r2SCANh gives Ba3HgTa2O9 (P-3c1) a magnetic moment per atom of 0.00 μB/atom. DFT (r2SCAN) predicts that Cl₄Cu₂Zn (I-42m) has a magnetic moment per atom of 0.00 μB/atom. HSEsol gives RbTe₂Tl (I4/mcm) a magnetic moment per atom of 0.00 μB/atom. r2SCAN+rVV10 predicts that I₆K₂Pt (P4/mnc) has a magnetic moment per atom of 0.00 μB/atom. HSEsol gives Br₂CaCs₂I₂ (I4/mmm) a magnetic moment per atom of 0.00 μB/atom. DFT (r2SCAN) predicts that KN₃Si₂ (C2/c) has a magnetic moment per atom of 0.00 μB/atom. r2SCAN+rVV10 gives Cs2PdI5Br (Fmm2) a magnetic moment per atom of 0.00 μB/atom. r2SCAN+U gives FeMoO₄ (I-4m2) a magnetic moment per atom of 0.00 μB/atom. r2SCAN+rVV10 gives SrPbMnO4 (P4/mbm) a magnetic moment per atom of 0.00 μB/atom. DFT (PBE) predicts that Hg (Pm-3n) has a magnetic moment per atom of 0.00 μB/atom. r2SCAN+rVV10 gives PaOF3 (Pnma) a magnetic moment per atom of 0.00 μB/atom. DFT (r2SCAN) predicts that RbFeAl2F9 (Cmmm) has a magnetic moment per atom of 0.00 μB/atom. DFT (PBE) gives PtBe3 (Pm-3n) a magnetic moment per atom of 0.00 μB/atom. DFT (r2SCAN) predicts that ZrNi4B (P6/mmm) has a magnetic moment per atom of 0.00 μB/atom. DFT (r2SCAN) gives As₃Co₂Mn₃Rh (Amm2) a magnetic moment per atom of 1.08 μB/atom. r2SCAN+rVV10 predicts that Ba2AsI2 (C2/m) has a magnetic moment per atom of 0.00 μB/atom. DFT (r2SCAN) predicts that Pb2MgF6 (P-31m) has a magnetic moment per atom of 0.00 μB/atom. DFT (r2SCAN) gives AgF₆FeRb₂ (Fm-3m) a magnetic moment per atom of 0.00 μB/atom. r2SCANh predicts that LiMgP (P4/nmm) has a magnetic moment per atom of 0.00 μB/atom. r2SCAN+rVV10 gives NaPoTl (Pnma) a magnetic moment per atom of 0.00 μB/atom. DFT (r2SCAN) predicts that CuLi₅O₂S (P4/mmm) has a magnetic moment per atom of 0.00 μB/atom. DFT (r2SCAN) gives Fe4Co2NiIr (P4/mmm) a magnetic moment per atom of 2.23 μB/atom. DFT (PBE) gives elpasolite K2LiAlF6 (Fm-3m) a magnetic moment per atom of 0.00 μB/atom. DFT (PBE) gives AuLi₅O₄ (C2/m) a magnetic moment per atom of 0.00 μB/atom. DFT (r2SCAN) predicts that La₂MoO₈Sr₂ (C2/m) has a magnetic moment per atom of 0.00 μB/atom. r2SCAN+rVV10 gives BiTe₃Tl₃ (R3c) a magnetic moment per atom of 0.00 μB/atom. DFT (r2SCAN) gives HNaSe (Cc) a magnetic moment per atom of 0.00 μB/atom. r2SCAN+rVV10 gives AgNa₂S₄Ta (I-42m) a magnetic moment per atom of 0.00 μB/atom. r2SCAN+rVV10 predicts that Ba2BiAt (R-3m) has a magnetic moment per atom of 0.00 μB/atom. r2SCANh predicts that tetragonal PbTiO3 (P4mm) has a magnetic moment per atom of 0.00 μB/atom. optB86b-vdW gives NaYSn (P63/mmc) a magnetic moment per atom of 0.00 μB/atom. DFT (r2SCAN) gives Ca₇O₁₈Sb₂Zr₃ (P1) a magnetic moment per atom of 0.00 μB/atom.